GGA-PBEsol predicts that MgLa2Cu3Zn4 (space group P-4m2) has an average DOS within approximately ±0.4 eV of the Fermi level of 0.694 states/eV per atom.
r2SCAN+SOC predicts that the V_Ag (q = 0) defect (14-fold site) in SrAg8Ga4 (space group C2/m) (26-atom cell) has an average DOS within approximately ±0.4 eV of the Fermi level of 0.300 states/eV per atom.
DFT-LDA gives the Co_Ni defect in InNiSn (space group F-43m) (1 in 8) an average DOS within approximately ±0.4 eV of the Fermi level of 0.446 states/eV per atom.
MS1 gives Hf6TiN7 (space group I4/mmm) an average DOS within approximately ±0.4 eV of the Fermi level of 0.325 states/eV per atom.
HSE06 hybrid DFT gives a vanadium atom occupying a Ta lattice site (site 3 of 3) in TiTaC2 (space group P4mm) (1 in 12) an average DOS within approximately ±0.4 eV of the Fermi level of 0.234 states/eV per atom.
HISS predicts that the W_Nb (q = 0) defect in TaNb2W4Mo (space group Pmmm) (32-atom cell) has an average DOS within approximately ±0.4 eV of the Fermi level of 0.408 states/eV per atom.
r2SCAN meta-GGA gives the V_Nb (q = 0) defect in Sr3Nb2O7 (space group I4/mmm) (24-atom cell) an average DOS within approximately ±0.4 eV of the Fermi level of 0.387 states/eV per atom.
r2SCAN+SOC predicts that Cu substituting for In in L12 Pt3In (space group Pm-3m) (1 in 8) has an average DOS within approximately ±0.4 eV of the Fermi level of 0.736 states/eV per atom.
r2SCAN meta-GGA gives the Co_Pd defect in YScPd (space group Pnma) (1 in 8) an average DOS within approximately ±0.4 eV of the Fermi level of 1.030 states/eV per atom.
DFT-LDA predicts that the P_As (q = 0) defect in Y6As2PTe3 (space group P-1) (36-atom cell) has an average DOS within approximately ±0.4 eV of the Fermi level of 0.358 states/eV per atom.
GGA-PBEsol predicts that the Pb_V defect in L12 VPd3 (1 in 8) (remark: not the ground state) has an average DOS within approximately ±0.4 eV of the Fermi level of 0.938 states/eV per atom, a near-E_F spin polarization of 66.41 %, a net spin magnetic moment per cell of 7.968 Bohr magnetons and a highest spin magnetic moment among all atomic sites of 1.515 Bohr magnetons.
r2SCAN meta-GGA predicts that the V_Ni (q = 0) defect (next to 2 Ag, 1 Au, 3 In and 4 Ni) in Ni6AuAg3In2 (space group P3m1) (36-atom cell) has an average DOS within approximately ±0.4 eV of the Fermi level of 0.969 states/eV per atom.
TASK predicts that the V_Sr (q = 0) defect in SrPtAl2 (space group R-3m) (32-atom cell) has an average DOS within approximately ±0.4 eV of the Fermi level of 0.350 states/eV per atom.
LDA (VWN) gives EuCa6 (space group R-3) an average DOS within approximately ±0.4 eV of the Fermi level of 1.698 states/eV per atom, a near-E_F spin polarization of 23.53 % and a highest spin magnetic moment among all atomic sites of 6.879 Bohr magnetons.
WC gives Rh7Pt5 (space group C2/m) an average DOS within approximately ±0.4 eV of the Fermi level of 1.545 states/eV per atom.
HSE06 hybrid DFT gives the Zn_i (q = 0) defect in LaPt2Zn2 (space group P4/mmm) (30-atom cell) an average DOS within approximately ±0.4 eV of the Fermi level of 0.390 states/eV per atom.
HSE06 hybrid DFT predicts that a neutral Al-on-Pt antisite in Ti2PtAl3 (space group P63/mmc) (36-atom cell) has an average DOS within approximately ±0.4 eV of the Fermi level of 0.374 states/eV per atom, a near-E_F spin polarization of -23.52 % and a highest spin magnetic moment among all atomic sites of 1.006 Bohr magnetons.
r2SCAN meta-GGA predicts that the Te_Ge (q = 0) defect (site 3 of 4) in Cu2GeTe3 (space group P1) (24-atom cell) has an average DOS within approximately ±0.4 eV of the Fermi level of 0.362 states/eV per atom.
optB88-vdW gives a neutral Se vacancy (site 4 of 5) in TaSn4Se10 (space group P-3m1) (45-atom cell) (remark: doubtful: the cells may differ in a second way, such as a distortion that only some of them made, so their differences needn't come from the stated change) an average DOS within approximately ±0.4 eV of the Fermi level of 0.166 states/eV per atom.
AM05 gives Pt4NiAl2Co3 (space group Amm2) an average DOS within approximately ±0.4 eV of the Fermi level of 1.059 states/eV per atom, a near-E_F spin polarization of -58.28 % and a highest spin magnetic moment among all atomic sites of 1.736 Bohr magnetons.
HISS gives W4CoCuAl10 (space group P4/mmm) an average DOS within approximately ±0.4 eV of the Fermi level of 0.084 states/eV per atom, a near-E_F spin polarization of -7.26 % and a highest spin magnetic moment among all atomic sites of 1.996 Bohr magnetons.
vdW-DF3-opt2 gives Ba2Pt4NiGe3 (space group P-4m2) an average DOS within approximately ±0.4 eV of the Fermi level of 0.762 states/eV per atom.
r2SCAN+D3(BJ) gives ZrSeTe (space group Cm) an average DOS within approximately ±0.4 eV of the Fermi level of 0.190 states/eV per atom.
GGA-PBEsol predicts that the Te_Mo defect in cubic perovskite BaMoO3 (space group Pm-3m) (25% Te) (remark: doubtful: the cell's symmetry or starting geometry may have kept it from a lower structure) has an average DOS within approximately ±0.4 eV of the Fermi level of 0.346 states/eV per atom.